Co at the Σ5 (210)[001] symmetric tilt grain boundary in fcc Ir, substituting on the most open Ir site, one solute atom per 0.83 nm² by r2SCAN (remark: this method missed its lab check) → segregation energy from a substitutional site in bulk Ir (negative if bound) 0.24 eV